Computed values

HSE06 hybrid DFT run on MgAgZn2 (I4/mmm) (remark: without LO-TO splitting) finished: maximum zone-center phonon frequency (no LO-TO splitting) = 241 cm-1
PET-OMat-S (machine-learned potential) run on rhombohedral ordered In0.4Al0.6P0.4Sb0.6 (R3m), pressurized to 1 GPa finished: lowest zone-center optical phonon frequency (negative if imaginary) = 30.64 cm-1
evGW@r2SCAN run on rhombohedral BiInO6SbY (R3), pressurized to 2 GPa finished: calculated band-gap energy = 4.44 eV
DFT (PBEsol) run on cubic Cs3FO4Te (P-43m), (111)-plane biaxial strain: +1.5% finished: elastic strain energy = 1.407 meV/atom, mean biaxial stress (tension positive) = 0.565 GPa
DFT (PBEsol) run on rhombohedral CdMnSe2 (R-3m) finished: average volume per atom = 20.6 Å³/atom
DFT (PBEsol) run on tetragonal BeTe (P42/mnm), -2% [110] uniaxial strain finished: static dielectric constant ε0 = 8.2
r2SCAN+SOC run on monoclinic CuGa3In2O6 (C2/m), (001)-plane biaxial strain: +1.5% finished: DOS within ~0.4 eV of EF = 0.204 states/eV per atom
DFT (PBEsol) run on rhombohedral Ag2Cl6Sn (R-3) finished: E_form = -0.78 eV per atom